First-principles data

Hg2 Mg1 Te6 Zn3 in C2, no. 5, biaxially strained by -1.6% in the (001) plane by r²SCAN -> average volume per atom 31.2 Å³ per atom
Hg2 Pb1 Te3 in P-3m1, no. 164 by revTPSS -> average volume per atom 29.7 Å³ per atom
Cr1 Mo1 Nb2 in P4/mmm, no. 123 by HSE06 -> D(E) averaged from about 0.2 eV below to about 0.2 eV above E_F 0.641 states/eV per atom, Fermi velocity averaged over the Fermi surface 7.069 10⁵ m/s
Co1 Ni1 Si2 Zr2 in C2/m, no. 12 by r²SCAN -> density 6.706 g/cm^3, average nearest-neighbor distance 2.463 angstrom, lattice parameter a 9.628 angstrom, b 3.601 angstrom, lattice parameter c 5.089 angstrom, cell angle beta (conventional cell) 90.23 degrees
P1 Sb5 Sc6 in C2/m, no. 12, fixed Sc6PAs5 cell by HSE06 -> calculated energy gap 0.00 eV
Cl6 Mg1 Sn1 in R-3, no. 148 by PBEsol+D3 (remark: without LO-TO splitting) -> highest optical phonon frequency at Γ 304 cm-1
Al2 N1 P1 in Pmma, no. 51 by HSE06+D3 -> calculated energy gap 1.10 eV
Mn3Fe in P63/mmc by PBEsol -> D(E) averaged from about 0.2 eV below to about 0.2 eV above E_F 1.230 states/eV per atom
Ge7Si6C3 in R3m by MACE-MPA-0 (machine-learned potential) -> heat of formation 0.36 eV/atom
Cd1 O1 Zr3 in Cmcm, no. 63 by PBEsol -> Debye temperature (elastic) 372.1 K
Ba2La2O5 in P21/c by PBEsol -> average volume per atom 17.6 Å³ per atom
Sr3MnFeO7 in Cmmm by SevenNet-l3i5 (machine-learned potential) -> polycrystalline shear wave velocity 3.239 km/s, Debye temperature (elastic) 458.1 K
Sr2LaSnO in P4/mmm by r²SCAN -> calculated energy gap 0.00 eV
Ge5 In7 in Pmm2, no. 25 by vdW-DF3-opt1 -> calculated energy gap 0.00 eV
Ca6TaSO7 in F-43m by PBEsol -> lowest q = 0 optical phonon frequency ν_opt (minus sign if imaginary) 81.57 cm-1
C1 F2 Sc2 in P-3m1, no. 164 by rVV10 (remark: without LO-TO splitting) -> highest optical phonon frequency at Γ 634 cm-1
TiSn3S4Te4 in C2, -1.5% biaxial strain in the (100) plane by PET-MAD-S 1.6 (machine-learned potential) -> E_strain 1.725 meV per atom, mean biaxial stress (tension positive) -0.672 GPa
Mn1 Rh2 Ti1 in P4/mmm, no. 123 by PBEsol (remark: not the ground state) -> heat of formation -0.51 eV/atom
hcp Fe in P63/mmc, +2% uniaxial strain along [1-100] by HSE06 -> D(E) averaged from about 0.2 eV below to about 0.2 eV above E_F 0.827 states/eV per atom, Fermi velocity averaged over the Fermi surface 5.113 10⁵ m/s, E_strain 6.903 meV per atom, uniaxial stress (+ tensile, − compressive) 10.97 GPa
Ag1 Al2 Cu1 S3 Te1 in P1, no. 1, ordered, space group P1, 50% unlike pairs by PET-OMat-S (machine-learned potential) -> heat of formation -0.60 eV/atom
As1 Au1 Zn1 in P4/nmm, no. 129 by PBEsol -> average volume per atom 19.0 Å³ per atom
ZnB2C8N8 (zinc tetracyanidoborate) in P-3m1, no. 164 by PET-MAD-S 1.6+D3(BJ) (machine-learned potential) -> second-order elastic constant C44 11.27 GPa, Poisson's ratio from the Hill-averaged bulk and shear moduli 0.279
As2 Au4 Mg1 in P42/mnm, no. 136, fixed MgAu4P2 cell by HSE06 -> calculated energy gap 0.00 eV
S6 Se4 Sn3 V2 in P3m1, no. 156 by r²SCAN+rVV10 -> magnetic moment 0.14 μB/atom
FeNb2S6 in Cm, -0.8% uniaxial strain along [010] by DSH -> calculated smallest valence-to-conduction band gap at the same k-point 2.010 eV
C2 P1 Se1 Zr4 in P-6m2, no. 187, fixed Ti4C2PSe cell by MACE-MPA-0 (machine-learned potential) -> second-order elastic constant C44 241.0 GPa, Poisson's ratio from the Hill-averaged bulk and shear moduli 0.340, aggregate compressional wave velocity V_P 8.703 km/s, polycrystalline shear wave velocity 4.284 km/s, Debye temperature (elastic) 608.7 K
Ca4 N2 Se1 in Cmcm, no. 63, external pressure of 10 GPa by HSE06 -> distance from nitrogen to the furthest atom in its first coordination sphere 2.527 angstrom, ΔV/V -11.08 %
P4 Pt4 Zr3 in I-42m, no. 121 by PET-OMat-S (machine-learned potential) -> heat of formation -0.77 eV/atom
C18H8N4S2 in C2/m, no. 12 by r²SCAN+D3(BJ) -> electron effective mass m* 1.73 m_e
As1 Cu1 Ge2 Hg1 P3 in P1, no. 1 by PET-OMat-S (machine-learned potential) -> Hill-averaged shear modulus G_H 29.92 GPa, Hill-averaged Young's modulus 78.50 GPa, Poisson's ratio from the Hill-averaged bulk and shear moduli 0.312, aggregate compressional wave velocity V_P 4.454 km/s, polycrystalline shear wave velocity 2.330 km/s, Debye temperature (elastic) 278.0 K
Cu2ZnGeSe3Te in Cm, on the lattice of Cu2ZnSnSe3Te by PBEsol -> D(E) averaged from about 0.2 eV below to about 0.2 eV above E_F 0.105 states/eV per atom
Al4 Cu2 Fe1 in R-3m, no. 166 by r²SCAN -> density 5.094 g/cm^3, average nearest-neighbor distance 2.444 angstrom, lattice parameter a 4.080 angstrom, lattice parameter c 19.74 angstrom, minimum Cu–neighbor distance d_min 2.427 angstrom